Compound; System; Theory; Remark; Result
bare TiN(100); "reaction [C6H6N]* + InCp → C5H5* + [C6H6N]In (InCp = (cyclopentadienyl)indium) at a full inhibitor layer of aniline (bound by aniline → C6H6N* + ½ H2; 4.5 per nm²), 1.78 nm² cell, gas at 10 Pa"; transition-state theory on r2SCAN+rVV10; "not checked against measurements; from a constrained structure, not a true saddle; its electronic state is in doubt; with estimated vibrations"; "Arrhenius activation energy of the reaction from the adsorbed state (250 °C) 3.97 eV; log10 of the prefactor of the reaction from the adsorbed state in s⁻¹ (250 °C) 12.5; log10 of the rate constant of the reaction from the adsorbed state in s⁻¹ (250 °C) -25.7"
clean ruthenium (0001) surface; "reaction Ru(tmm)(CO)3 → Ru(tmm)(CO)2* + CO* (Ru(tmm)(CO)3 = tricarbonyl(trimethylenemethane)ruthenium) at a full inhibitor layer of diethyl sulfide (bound by Et2S → C2H5S* + C2H5*; 2.5 per nm²), cell footprint 1.57 nm²"; r2SCAN+rVV10; "not checked against measurements; the inhibitors move aside, over an unknown barrier"; reaction energy (from the separated reactants to the adsorbed products) -1.95 eV
a-MoO₃ surface (4.1 OH nm⁻²) representing the native oxide of molybdenum; "tricarbonyl(trimethylenemethane)ruthenium adsorbed on a full inhibitor layer of bis(dimethylamino)dimethylsilane (bound by SiMe2(NMe2)2 + H* → SiC4H12N* + C2H7N; 2.0 per nm²), less one molecule per cell,, cell footprint 1.46 nm²"; transition-state theory on r2SCAN+rVV10; "not checked against measurements; one patch of a glass that a learned potential made; the reference layer relaxed to a lower form; with estimated vibrations"; "Arrhenius activation energy of molecular desorption (250 °C) 0.75 eV; log10 of the prefactor of molecular desorption in s⁻¹ (250 °C) 17.6; log10 of the rate constant of molecular desorption in s⁻¹ (150 °C) 8.6; log10 of the rate constant of molecular desorption in s⁻¹ (250 °C) 10.3; log10 of the rate constant of molecular desorption in s⁻¹ (350 °C) 11.5"
aminated monoclinic HfO₂(001) surface with 3.8 NH₂ and 3.8 OH groups per nm² (all in bridging sites); RuO4 adsorbed, cell footprint 1.06 nm²; transition-state theory on r2SCAN+rVV10; "not checked against measurements; includes a rearrangement of the surface; the slab has a lower form"; "Arrhenius activation energy of molecular desorption (250 °C) 0.84 eV; log10 of the prefactor of molecular desorption in s⁻¹ (250 °C) 17.2; log10 of the rate constant of molecular desorption in s⁻¹ (150 °C) 7.2; log10 of the rate constant of molecular desorption in s⁻¹ (250 °C) 9.2; log10 of the rate constant of molecular desorption in s⁻¹ (350 °C) 10.4; log10 of the rate constant of molecular desorption in s⁻¹ (450 °C) 11.3"
(2×1)-O/W(110) with 1/2 ML of O at 3-fold sites; "bis(ethylcyclopentadienyl)ruthenium adsorbed on a full inhibitor layer of butanethiol (bound by BuSH → C4H9S* + ½ H2; 5.3 per nm²), less one molecule per cell,, in-plane cell area 1.70 nm², pressure of the gas 10 Pa"; transition-state theory on r2SCAN+rVV10; "not checked against measurements; the reference layer relaxed to a lower form; with estimated vibrations"; log10 of the equilibrium fractional coverage by the intact molecule, ignoring reactions (250 °C) -7.7
clean molybdenum (110) surface; "reaction Al(iBu)3 → Al(iBu)2* + iBu* (Al(iBu)3 = triisobutylaluminium) at a full inhibitor layer of aniline (bound by aniline → C6H6N* + ½ H2; 2.6 per nm²), less one molecule per cell,, in-plane cell area 1.54 nm², pressure of the gas 10 Pa"; transition-state theory on r2SCAN+rVV10; "not checked against measurements; the product can fall back, so it assumes a further step that takes 1 s; with estimated vibrations"; "log10 of the net rate per site in s⁻¹, ignoring competing reactions (150 °C) 2.4; log10 of the net rate per site in s⁻¹, ignoring competing reactions (250 °C) 1.9; log10 of the net rate per site in s⁻¹, ignoring competing reactions (350 °C) 0.6"
OH-terminated amorphous SiO₂ (4.1 OH nm⁻²); "reaction O-H* + RuO4 → O-RuO3(OH)* at a full inhibitor layer of (dimethylamino)dimethyl(octyl)silane (bound by SiMe2(nOct)(NMe2) + H* → SiC10H23* + C2H7N; 2.8 per nm²), less one molecule per cell,, in-plane cell area 1.45 nm², pressure of the gas 10 Pa"; transition-state theory on HSE06-D3(BJ)//r2SCAN+rVV10; "not checked against measurements; an unconfirmed saddle; one patch of a glass that a learned potential made; the reference layer relaxed to a lower form; the slab has a lower form; with estimated vibrations"; log10 of the rate constant of the reaction from the adsorbed state in s⁻¹ (250 °C) -1.5
clean Co(0001) vs. amorphous SiO₂ with 4.1 OH/nm²; initial uptake of Co(CO)3(NO) with no inhibitor, precursor partial pressure 10 Pa; transition-state theory on rev-vdW-DF2//r2SCAN+rVV10 (no better than guessing on published processes); "this method missed its lab check on sticking probabilities; first steps on ideal surfaces, not a film's selectivity; one patch of a glass that a learned potential made; the slab has a lower form; this approach missed its lab check on selectivity; uptake on Co(0001) may be too high"; "log10 of the uptake rate on Co(0001) over that on SiO2 (150 °C) 15.1; log10 of the uptake rate on Co(0001) over that on SiO2 (250 °C) 12.9; log10 of the uptake rate on Co(0001) over that on SiO2 (350 °C) 11.3"
clean cobalt (0001) surface; reaction Ru(EtCp)(dmpd) → Ru(EtCp)* + dmpd* (Ru(EtCp)(dmpd) = (2,4-dimethylpentadienyl)(ethylcyclopentadienyl)ruthenium), in-plane cell area 0.84 nm², pressure of the gas 10 Pa; transition-state theory on rev-vdW-DF2//r2SCAN+rVV10; "this method missed its lab check on sticking probabilities; a lower, reacted state exists; crowded by its periodic images; the product can fall back, so it assumes a further step that takes 1 s; with estimated vibrations"; "log10 of the net rate per site in s⁻¹, ignoring competing reactions (150 °C) 3.8; log10 of the net rate per site in s⁻¹, ignoring competing reactions (250 °C) 2.9; log10 of the net rate per site in s⁻¹, ignoring competing reactions (350 °C) 1.9; log10 of the net rate per site in s⁻¹, ignoring competing reactions (450 °C) -0.2"
amorphous Al₂O₃ slab terminated by 7.2 F per nm²; reaction Mo(PhEt)2 → Mo(PhEt)* + PhEt (Mo(PhEt)2 = bis(ethylbenzene)molybdenum), cell footprint 2.22 nm²; optB88-vdW//r2SCAN+rVV10; "r2SCAN+rVV10 missed its lab check on barriers; a higher saddle may lie on the way; a lower path may exist; one patch of a glass that a learned potential made; the saddle covers only part of the step; the slab has a lower form"; activation barrier (from the adsorbed state) 2.05 eV
clean rhodium (111) surface; "tetrakis(dimethylamido)hafnium adsorbed on a full inhibitor layer of butanethiol (bound by BuSH → C4H9S* + ½ H2; 7.0 per nm²), less one molecule per cell,, cell footprint 0.99 nm²"; transition-state theory on r2SCAN+rVV10; "not checked against measurements; r2SCAN+rVV10's magnetism here may be an artefact; the reference layer relaxed to a lower form; with estimated vibrations"; log10 of the rate constant of molecular desorption in s⁻¹ (150 °C) 12.8
bare Cu(111) versus methylated amorphous SiO₂ (a model of SiOCH), with 2.8 Si-CH₃ and 1.4 OH per nm²; initial uptake of TiI4 with no inhibitor, precursor partial pressure 10 Pa; transition-state theory on optB88-vdW//r2SCAN+rVV10 (no better than guessing on published processes); "r2SCAN+rVV10 missed its lab check on sticking probabilities; first steps on ideal surfaces, not a film's selectivity; one patch of a glass that a learned potential made; the slab may have a lower form; this approach missed its lab check on selectivity; uptake on Cu(111) may be too high"; "log10 of the uptake rate on Cu(111) over that on SiOCH (250 °C) 1.9; log10 of the uptake rate on Cu(111) over that on SiOCH (400 °C) 2.0"
clean copper (110) surface; "reaction C5H14NSi* → CH2* + C4H12NSi* at a full inhibitor layer of (dimethylamino)trimethylsilane (bound by SiMe3(NMe2) → SiC5H14N* + ½ H2; 1.9 per nm²), cell footprint 1.08 nm²"; optB88-vdW//r2SCAN+rVV10; "r2SCAN+rVV10 missed its lab check on layers' densities and losses; the saddle may be that of another motion"; activation barrier 1.42 eV
amorphous TiO2 with 4.1 OH per nm², carrying the product of O-H* + MoO2Br2 → O-MoO2Br* + HBr; reaction MoO2Br* + H2 → MoHOBr(OH)*, 1.46 nm² cell, gas at 10 Pa; transition-state theory on optB88-vdW//r2SCAN+rVV10; "not checked against measurements; one patch of a glass that a learned potential made; the precursor's own reaction is doubtful; with estimated vibrations"; log10 of the rate constant of the reaction from the adsorbed state in s⁻¹ (250 °C) -6.2
a-Si₃N₄ surface bearing 4.3 NH₂ groups and 4.3 NH groups per nm²; "reaction [C2H5S2]* + Ru(tmm)(CO)3 → [C2H5S2]Ru(tmm)(CO)2* + CO (Ru(tmm)(CO)3 = tricarbonyl(trimethylenemethane)ruthenium) at a full inhibitor layer of 1,2-ethanedithiol (bound by ethanedithiol + NH2* → C2H5S2* + NH3; 3.4 per nm²), in-plane cell area 1.16 nm², pressure of the gas 10 Pa"; transition-state theory on r2SCAN+rVV10; "not checked against measurements; its edge-sharing tetrahedra may be unusually reactive; one patch of a glass that a learned potential made; the reference layer relaxed to a lower form; the slab has a lower form; with estimated vibrations"; "Arrhenius activation energy of desorption of the gaseous product (250 °C) 0.13 eV; log10 of the prefactor of desorption of the gaseous product in s⁻¹ (250 °C) 14.2; log10 of the rate constant of desorption of the gaseous product in s⁻¹ (250 °C) 13.0"
clean distorted cubic-phase TaN(100); "MoO2Cl2 adsorbed on a full inhibitor layer of acetic acid (bound by AcOH → C2H3O2* + ½ H2; 5.2 per nm²), less one molecule per cell,, cell footprint 1.54 nm²"; transition-state theory on rev-vdW-DF2//r2SCAN+rVV10; "not checked against measurements; its electronic state is in doubt; the ideal slab's distortion is peculiar to this cell; with estimated vibrations"; "Arrhenius activation energy of molecular desorption (400 °C) 3.51 eV; log10 of the rate constant of molecular desorption in s⁻¹ (250 °C) -14.1; log10 of the rate constant of molecular desorption in s⁻¹ (400 °C) -6.5; log10 of the rate constant of molecular desorption in s⁻¹ (550 °C) -1.7"
Cu2O(100) with 5.6 bridging OH per nm² (a model of copper's native oxide); "reaction HfCl4 → HfCl3* + Cl* at a full inhibitor layer of aniline (bound by aniline + OH* → C6H6N* + H2O; 4.2 per nm²), less one molecule per cell,, 1.43 nm² cell, gas at 10 Pa"; transition-state theory on optB88-vdW//r2SCAN+rVV10; "not checked against measurements; a lower path may exist; from a constrained structure, not a true saddle; the top may be a constrained point on the way into the layer; with estimated vibrations"; "log10 of the rate constant of the reaction from the adsorbed state in s⁻¹ (250 °C) 6.6; log10 of the reverse rate constant in s⁻¹ (250 °C) 1.1"
amorphous WO₃ slab with a surface OH density of 4.1 per nm², modeling the native oxide on tungsten; "reaction O-H* + MoCl5 → O-MoCl4* + HCl at a full inhibitor layer of acetic acid (bound by AcOH + OH* → C2H3O2* + H2O; 3.4 per nm²), cell footprint 1.46 nm²"; HSE06-D3(BJ)//r2SCAN+rVV10; "not checked against measurements; an unconfirmed saddle; its electronic state is in doubt; may be too low, as electrons probably enter the slab's coarsely sampled conduction band; one patch of a glass that a learned potential made"; "transition-state energy (relative to the separated reactants) 0.82 eV; activation barrier (from the adsorbed state) 2.14 eV; shift of the transition-state energy by the inhibitor (inhibited less uninhibited surface, each at its best site) 1.07 eV"